DFT results

With r2SCAN meta-GGA, we obtain for Ga substituting for Au (Ga(Au)) in AuAl in Pnma (6.25% Ga) (remark: doubtful: the cells may differ in a second way, such as a distortion that only some of them made, so their differences needn't come from the stated change) a lattice constant a of 6.425 Å, a lattice constant b of 3.395 Å, a lattice constant c of 6.299 Å, a mean distance from the doped site to its 10 nearest neighbours of 2.830 Å and a change in volume per atom of -0.543 %.

With optB88-vdW, we obtain for Se substituting for As (Se(As)) in Al₄P₂AsSb in Amm2 (1 in 6) (remark: doubtful: it includes the strain energy of another functional's geometry) a substitution energy of 0.25 eV.

With SevenNet-l3i5 (machine-learned potential), we obtain for Ge substituting for S (Ge(S)) (site 3 of 3) in Cu₃SbS₄ in Pmn2₁ (1 in 16) a substitution energy of 0.82 eV.

Calculations on a (11-20) film of YbZnSn (about 9 Å thick, with Si for the outermost Sn) with HSE06 hybrid DFT yield a work function of 3.18 eV.

With rVV10, we obtain for W3ReSe4Te4 in Imm2 a density of states within about 0.4 eV of the Fermi level of 0.222 states/eV per atom.

With DFT (PBEsol), we obtain for the (11-20) surface of IrCo in P-6m2 (4.0 Å film) a density of states within about 0.2 eV of the Fermi level of 1.536 states/eV per atom, a spin polarisation near the Fermi level of -40.29 % and a largest spin moment on one atom of 1.818 μB.

With PBEsol+DMFT, we obtain for TiAuCu₂ in Fm3̄m a largest lasting moment of a d shell in the paramagnet of 0.226 μB, a largest instantaneous moment of a d shell of 1.701 μB and a mass enhancement of the quasiparticles of 1.187.

Calculations on Rh₄NiSi₂ in R3̄m with PET-OMat-S (machine-learned potential) yield a volume of 13.6 Å³ per atom.